Q: What does r2SCAN give for a slab model of the (111) surface of RhMn₃ (about 8 Å thick, with Fe for the outermost Mn) (remark: doubtful: the cells may be in different spin or electronic states, so their differences needn't come from the stated change)?
A: The WF is 4.89 eV.

Task: estimate the r2SCAN result for a S-for-Sb substitution (site 1 of 2) in AlIn₅P₄Sb₂ [P3m1] (1 in 6).
Answer: calculated HOMO-LUMO energy gap ΔEHL 0.000 eV

Q: What does r2SCAN give for an In-for-Cu substitution in ilmenite-type VCuO₃ [R3̄] (1 in 8)?
A: The cell length a is 4.972 Å, the unit-cell edge length c is 14.13 Å, the doped-site bond distance d_avg, averaged over the 6 nearest neighbours is 2.163 Å and the ΔV/V (per-atom volumes) is 1.973 %.

Q: What does PBEsol give for a Zr₂N₂O(100) slab [C2/m] (9.5 Å film)?
A: The electron affinity (EA) is 2.91 eV.